compound; symmetry; theory; result
triclinic LiAgCdSiSe3Te; P1; optB88-vdW; hole effective mass (harmonic mean over directions) 0.893 m_e
rhombohedral Rb4HgP2; R-3m; GGA-PBEsol; "hole effective mass (harmonic mean over directions) 1.779 m_e; polycrystalline shear modulus in the Voigt-Reuss-Hill approximation 7.65 GPa; modulus of elasticity (Hill average) 19.80 GPa; C11 27.65 GPa; C12 10.26 GPa"